DFT results

Compound	Symmetry	Case	Theory	Result
Rh3Te8	R-3	(02-21) surface	RPBE	O adsorption energy (RPBE) 1.62 eV; ΔE_CO* (RPBE) -0.92 eV; O adsorption energy minus CO adsorption energy (RPBE) 2.54 eV
AcTh3N5	#160	-	r2SCAN	computed smallest valence-to-conduction band separation at the same k-point 1.88 eV
TiC/HfO2 (2.1 nm)/SiO2 (0.5 nm) gate stack with 3 vacancies in the oxygen plane, 4 vacancies in the contact plane and 2 N plus 1 O in the second plane	-	-	r²SCAN	transistor threshold voltage VTH -0.138 V; base-10 logarithm of the gate leakage current density -2.15 A/cm²; effective work function 4.06 eV
LiY2Ru (001) surface	#38	-	r²SCAN+rVV10	surface formation energy 1.07 J/m²
α-dysprosium(III) sulfide	-	-	r2SCAN	formation energy per atom -2.40 eV per atom
PbCd2Br6	#166	-	a fit to the RPA's screening (on r²SCAN's bands)	range-separation parameter μ 1.19 Å⁻¹
Rb2MgCl4	#139	-	r2SCAN	electronic contribution to the dielectric constant from r2SCAN 2.48
TiN on 1.8 nm HfO2 and 0.4 nm SiO2, oxygen plane with 3 N, contact plane with 1 Pt and 3 Ru	-	-	PBE	work of separation (WoS) 5.55 J/m²
PuAl4	#74	-	r2SCAN	atomic volume 18.8 Å³/atom
Si: silicon with 1 Al and 1 F added, in charge state +1, structure 411d47	-	-	PBEsol	E − E_initial 0.31 eV
positive charge carrier (hole) in MgO subjected to +1.1% and 0% strains	-	-	PBEsol+U	EST 0.332 eV; energy barrier for hopping 0.406 eV; optical detrapping energy 1.94 eV
ThU3Re8	#8	-	r2SCAN	computed energy band gap 0.00 eV
dihafnium nitride (0001) surface	#164	-	r2SCAN	surface formation energy 2.41 J/m²
PrPtGeSi2	#44	-	r2SCAN	formation energy per atom -0.78 eV per atom
beta-lithium nitride	-	compare: structure	RPBE against the same structure	RPBE energy above the lower-energy polymorph in the attempt's report 33 meV/atom
Mg2PoTe (10-10) surface	#156	-	r²SCAN+rVV10	surface formation energy 0.39 J/m²
cubic perovskite RbPaO3 (210) surface	-	-	r2SCAN	surface formation energy 1.12 J/m²
CdTe–8% MgTe solid solution with 10^17 cm⁻³ Li doping, grown at 1000 °C (anion share 0.65)	-	-	HSE (33% exchange) defect energies with mass action	log10 of the hole concentration in cm⁻³ 17.20; log10 of the solubility limit in cm⁻³ 21.21; chemical-potential supersaturation -1.07 eV
NbPS	#71	-	a learned potential, on slabs that it relaxed and DFT didn't	Wulff-averaged surface energy from slabs optimized by a machine learning interatomic potential without DFT relaxation 0.96 J/m²; percentage area of the dominant form in the equilibrium habit, from slabs optimised with a machine-learned interatomic potential and not DFT 56 %; flatness of the equilibrium crystal shape from slabs relaxed with a machine-learning potential rather than DFT 1.56; Wulff shape elongation (MLIP-relaxed slabs, no DFT relaxation) 1.11; sphericity of the equilibrium crystal shape from slabs relaxed with a machine-learning potential rather than DFT 0.83
LiHf(CN2)N	R-3m	-	r2SCAN	area-averaged γ of the equilibrium crystal shape (ECS) 0.67 J/m²; Wulff area ratio A_{hkl}/A_total for the dominant form 57 %; flatness of the equilibrium crystal shape 1.46; elongation of the Wulff shape 1; particle sphericity from the Wulff construction 0.83; formation energy at a particle size of 5 nm -1.001 eV per atom
Rh3Sb2Te6 (10-11) surface	#148	-	learned potential, on a structure that it relaxed and DFT didn't	H adsorption energy from a machine-learned potential (structure relaxed with the same potential) -0.11 eV; S adsorption energy from a machine-learned potential (structure relaxed with the same potential) 0.20 eV; MLIP adsorption energy difference (H minus S) at MLIP-optimized geometries -0.31 eV
Ni4As3Te2	#160	-	r2SCAN	magnetic moment 0.00 μB/atom
Pd5TlAs	#123	-	r2SCAN	calculated density 11.66 g/cm3; decomposition energy ΔEd (compound minus competing phases) -56 meV/atom; cohesive energy (E_coh) 4.01 eV per atom; electronic density of states at the Fermi level N(EF) 0.15 per eV per atom
polar orthorhombic HfO2 in the +2 charge state with 1 Hf and 2 O removed and 1 C and 1 Zr added (configuration 62323a)	-	-	PBEsol	E − E_initial -0.03 eV